r²SCAN with the gap of HSE06, with independent particles gives O₈W₃Zn₂ [No. 186] a film's extinction coefficient k at 633 nm of 0.00 and a film's refractive index n at 633 nm of 2.56.

r²SCAN with the gap of HSE06, with independent particles predicts that PbHg3Ti4O12 [Im-3] has a film's extinction coefficient k at 633 nm of 0.00 and a film's refractive index n at 633 nm of 2.77.